PBEsol predicts that In1 N3 Sc2 (space group P4/mmm) (remark: doubtful: the gap is so narrow that the bands may be inverted) has a conduction-band effective mass of 0.24 mₑ. PBEsol gives ordered Ga0.5Al1.5O3 (space group R3) (uniaxial ε_[0001] = +3%, ε⊥ = 0) a conduction-band effective mass of 0.36 mₑ. PBE predicts that Pb4 S1 Se2 Te1 (space group R3m) (biaxially strained by +1% in the (0001) plane) has a conduction-band effective mass of 0.13 mₑ. PBEsol gives ordered AlAs0.25Sb0.75 (space group Cm) (biaxially strained by -0.75% in the (010) plane) (remark: doubtful) a conduction-band effective mass of 0.26 mₑ. LDA gives ordered Mg0.75Zn0.25O (space group P3m1) a conduction-band effective mass of 0.31 mₑ. r2SCAN+D3(BJ) gives phenacite-type germanium nitride (biaxially strained by +2% in the (0001) plane) a conduction-band effective mass of 0.21 mₑ. LDA gives K2LiBiCl6 (space group P4/mmm) a conduction-band effective mass of 0.19 mₑ. LDA predicts that Mo2 S2 Se1 Te1 (space group P3m1) has a conduction-band effective mass of 0.57 mₑ.